Simulation summary

| compound | space group | system | theory | remark | E_vac − E_VBM [eV] |
|---|---|---|---|---|---|
| KFeAgF6 | C2 | (100) surface, 8.8 Å film | HSE06 | - | 8.81 |
| AcCN2F | P21/m | (010) surface, 8.2 Å film | mBEEF | - | 5.10 |
| YHBrI | P63mc | sheet, 3 layers | r2SCAN+D3(BJ) | doubtful | 5.95 |
| (112̄0) trigonal PbCdSnS₃ surface | P3m1 | 4.0 Å thick film | r²SCAN | - | 5.24 |
| (010) monoclinic Ge₂SeTe surface | Cm | 10.1 Å thick film | rev-vdW-DF2 | - | 5.05 |
| (110) cubic Fr₂Se surface | Fm3̄m | 14.9 Å thick film | HSEsol | - | 3.49 |
| trigonal ScInSnF₆ | P3 | nanosheet, 2 ML | HSE12s | doubtful | 7.99 |
| (110) tetragonal BaCuAs surface | I4₁md | 6.2 Å thick film | r²SCAN | - | 3.10 |